At the vdW-DF-C09 level, Mg3O4Zn (C2/m) ((001) in-plane biaxial strain of -2.4%) (remark: doubtful) shows a harmonic mean of the directional hole effective masses of 1.465 m₀.
At the DFT (PBE) level, SnGe2Si3N8 (Pm) (+2.4% biaxial strain in the (001) plane) (remark: doubtful) shows a harmonic mean of the directional hole effective masses of 1.361 m₀.
According to GLLB-SC, GaO4P (I-4) (remark: doubtful) has a harmonic mean of the directional hole effective masses of 5.779 m₀.
At the DFT (PBE) level, AsAu2BiO8 (C2) (uniaxial [100] strain of +3%) (remark: doubtful) shows a harmonic mean of the directional hole effective masses of 4.180 m₀.
According to DFT (PBEsol), NASICON-type CaO24P6Ti4 (remark: doubtful) has a harmonic mean of the directional hole effective masses of 6.293 m₀.
According to DFT (PBEsol), a sheet of PbI2 has a harmonic mean of the directional hole effective masses of 1.135 m₀ and an in-plane ⟨Y_2D⟩ of 13.55 N/m.
According to DFT-LDA, Cd4PbS4Se (I-4m2) ((100) in-plane biaxial strain of -1.5%) (remark: doubtful) has a harmonic mean of the directional hole effective masses of 1.372 m₀.
According to MS2, MgO3Si (Imm2) (Imm2 starting structure) (remark: doubtful) has a harmonic mean of the directional hole effective masses of 1.311 m₀.
At the PBE+D3 level, anti-Ruddlesden–Popper As2Ca4O shows a harmonic mean of the directional hole effective masses of 0.334 m₀.
According to DFT (PBE), P2PtSe6Sn (C2) (uniaxial [001] strain of +1%, laterally clamped) has a harmonic mean of the directional hole effective masses of 2.081 m₀.
At the PBE+D3(BJ) level, Ga2In2SSe3 (P3m1) shows a harmonic mean of the directional hole effective masses of 0.195 m₀.
At the TPSS level, HLiNb2O6 (R3) (under an applied pressure of 1.5 GPa) shows a harmonic mean of the directional hole effective masses of 1.686 m₀.